Simulation summary

Formula  Case  Functional  Remark  Result
otherwise H-covered Si(111)  band of the Si-H stretch of SiH bonded to two Cl and Si (one mode per cell) at the reacting site after the step SiH2Cl2(g) → SiHCl2* + H* (at two neighbouring top atoms (bare Si and bare Si)), 1.2 nm² cell  DFT (PBEsol)  the product may have lower forms  average length of the stretching bonds 1.496 Å
α-cristobalite SiO2(101) with 4.9 single silanols per nm²  band of the symmetric C-H stretch of CH2 bonded to C and Si (one mode per cell) at the reacting site after the step O-H* + Si(nPr)Cl3 → O-Si(nPr)Cl2* + HCl, 1.6 nm² cell  r2SCAN+rVV10  the product may have lower forms  average length of the stretching bonds 1.098 Å; bond-projected interatomic force constant in Cartesian coordinates 28.9 eV/Å²
a-HfO2 terminated by OH at an areal density of 6.7 nm⁻²  band of the antisymmetric Hf-O stretch of OH bonded to two Hf (one mode per cell), 1.2 nm² cell  rev-vdW-DF2  one small patch, and a learned potential made the glass  average length of the stretching bonds 2.078 Å
otherwise H-covered Ge(110)  band of the Ge-H stretch of GeH bonded to four Ge (one mode per cell) at the reacting site after the step GeH3* → GeH* + H2(g) (at two bonded surface atoms (Ge-GeH3 and Ge-H)), 1.4 nm² cell  DFT (PBEsol)  the product may have lower forms  average length of the stretching bonds 1.556 Å